| formula | space group | method | density of states within about 0.2 eV of the Fermi energy [states/eV per atom] | mean Fermi velocity ⟨v_F⟩ [10⁵ m/s] |
|---|---|---|---|---|
| YAuAg | I4mm | HSE06 hybrid DFT | 0.301 | 7.378 |